Compound	Functional	Remark	Stretched Ti-O bond length in the TS geometry (bond breaking) [angstrom]	Transition-state O–H distance for the bond being formed [angstrom]	ν_imag of the transition state (magnitude, slab frozen) [cm-1]	net Bader charge of the adsorbate at the transition state [e]	Zero-point energy contribution to the forward activation barrier [eV]
reaction Ti(CH3CH(CH3)O)* + H* → Ti* + CH3CH(CH3)OH* on Si/Ti-terminated C54-TiSi2(131) (axes a < b < c)	rev-vdW-DF2	the saddle is only one stage's, and another may be higher; DFT didn't follow the whole path	3.15	0.98	77	0.90	0.12